Simulation summary

Formula & System & Functional & Remark & Computed band gap [eV] \\
\hline
van der Waals homobilayer of MgCl$_{2}$ (twist angle θ = 0°, AbC BcA stacking) & bottom-up stacking notation, uppercase anions & HSE06 on r2SCAN+rVV10 geometries & not checked against measurements; the conduction edge is a shallow state that may depend on the vacuum's width & 7.35 \\
(Nd, Al) co-substituted perovskite BaTiO$_{3}$ (3 Nd on Ba sites and 3 Al on Ti sites per 8 formula units) & P1, one SQS, σ$_{ij}$ = 0 & r2SCAN+rVV10 & not checked against measurements; 4f levels left out & 2.18 \\